{"formula": "LiFe5O8", "sg": "P4332", "case": "transition: Curie", "xc": "HSE06 fit to orders", "mean-field TC from exchange constants fitted to HSE06 energies of magnetic configurations [K]": 991, "Curie–Weiss temperature ΘCW from a spin-model fit to HSE06 energies of magnetic orders [K]": -1036, "width of the magnon spectrum from mapping HSE06 energies of magnetic orders onto a spin model [meV]": 123, "spin-wave stiffness constant from a fit to HSE06 energies of magnetic configurations [meV Å²]": 875}
{"formula": "CrSeI", "sg": "Pmmn", "case": "transition: Curie", "xc": "HSE06 fit to orders", "mean-field TC from exchange constants fitted to HSE06 energies of magnetic configurations [K]": 311, "Curie–Weiss temperature ΘCW from a spin-model fit to HSE06 energies of magnetic orders [K]": 311, "width of the magnon spectrum from mapping HSE06 energies of magnetic orders onto a spin model [meV]": 75, "spin-wave stiffness constant from a fit to HSE06 energies of magnetic configurations [meV Å²]": 62}
{"formula": "Cd3IrO6", "sg": "R-3", "case": "transition: Curie", "xc": "HSE06 fit to orders", "mean-field TC from exchange constants fitted to HSE06 energies of magnetic configurations [K]": 124, "Curie–Weiss temperature ΘCW from a spin-model fit to HSE06 energies of magnetic orders [K]": -124, "width of the magnon spectrum from mapping HSE06 energies of magnetic orders onto a spin model [meV]": 21}
{"formula": "Sr2CrOsO6", "sg": "R-3", "case": "transition: Curie", "xc": "HSE06 fit to orders", "mean-field TC from exchange constants fitted to HSE06 energies of magnetic configurations [K]": 754, "Curie–Weiss temperature ΘCW from a spin-model fit to HSE06 energies of magnetic orders [K]": -989, "width of the magnon spectrum from mapping HSE06 energies of magnetic orders onto a spin model [meV]": 145}
{"formula": "Fe11O16", "sg": "Pm", "case": "transition: Curie", "xc": "HSE06 fit to orders", "mean-field TC from exchange constants fitted to HSE06 energies of magnetic configurations [K]": 759, "Curie–Weiss temperature ΘCW from a spin-model fit to HSE06 energies of magnetic orders [K]": -685, "width of the magnon spectrum from mapping HSE06 energies of magnetic orders onto a spin model [meV]": 134, "spin-wave stiffness constant from a fit to HSE06 energies of magnetic configurations [meV Å²]": 269}
{"formula": "monoclinic perovskite BiMnO3", "sg": "C2/c", "case": "transition: Curie", "xc": "HSE06 fit to orders", "mean-field TC from exchange constants fitted to HSE06 energies of magnetic configurations [K]": 521, "Curie–Weiss temperature ΘCW from a spin-model fit to HSE06 energies of magnetic orders [K]": 474, "width of the magnon spectrum from mapping HSE06 energies of magnetic orders onto a spin model [meV]": 155, "spin-wave stiffness constant from a fit to HSE06 energies of magnetic configurations [meV Å²]": 118, "lab value": "BiMnO3 (monoclinic distorted perovskite): Curie-Weiss temperature 130 K (magnetic susceptibility)"}
{"formula": "Cd3InCr8AsSe3S12", "sg": "Pm", "case": "transition: Curie", "xc": "HSE06 fit to orders", "mean-field TC from exchange constants fitted to HSE06 energies of magnetic configurations [K]": 286, "Curie–Weiss temperature ΘCW from a spin-model fit to HSE06 energies of magnetic orders [K]": 267, "width of the magnon spectrum from mapping HSE06 energies of magnetic orders onto a spin model [meV]": 86, "spin-wave stiffness constant from a fit to HSE06 energies of magnetic configurations [meV Å²]": 62}
{"formula": "MnFe2O4", "sg": "Imma", "case": "transition: Curie", "xc": "HSE06 fit to orders", "mean-field TC from exchange constants fitted to HSE06 energies of magnetic configurations [K]": 1017, "Curie–Weiss temperature ΘCW from a spin-model fit to HSE06 energies of magnetic orders [K]": -1264, "width of the magnon spectrum from mapping HSE06 energies of magnetic orders onto a spin model [meV]": 163, "spin-wave stiffness constant from a fit to HSE06 energies of magnetic configurations [meV Å²]": 601, "lab value": "MnFe2O4 (spinel, Fd-3m): Curie-Weiss temperature 580 K (polycrystal, magnetic susceptibility)"}